| formula | system | theory | remark | D_0 [eV] |
|---|---|---|---|---|
| the gas-phase dissociation Ni(MeCp)(allyl) → Ni(allyl) + MeCp | - | ωB97M-V//ωB97X-D3(BJ) | not checked against measurements | 3.69 |
| gas-phase dissociation SiH2(OSiMe3) → SiH(OSiMe3) + H | - | r²SCAN-D4//ωB97X-D3(BJ) | not checked against measurements | 2.68 |
| gas-phase dissociation TiEtCl3 → TiCl3 + C2H5 | - | ωB97M-V//ωB97X-D3(BJ) | not checked against measurements | 1.99 |
| the gas-phase dissociation W(CO)3(PH3) → W(CO)3 + PH3 | - | ωB97M-V//ωB97X-D3(BJ) | not checked against measurements | 1.52 |
| the gas-phase dissociation GeOF2 → GeOF + F | - | r²SCAN-D4//ωB97X-D3(BJ) | not checked against measurements | 4.43 |
| the gas-phase dissociation InH3(py) → InH3 + pyridine | py: pyridine | PBE0-D3(BJ)//ωB97X-D3(BJ) | not checked against measurements | 0.81 |
| gas-phase dissociation SnMe(NMe2)2 → Sn(NMe2)2 + CH3 | - | r²SCAN-D4//ωB97X-D3(BJ) | not checked against measurements | 0.92 |
| dissociation of gaseous SbO2(OH) into SbO2 and OH | - | ωB97M-V//ωB97X-D3(BJ) | not checked against measurements | 2.71 |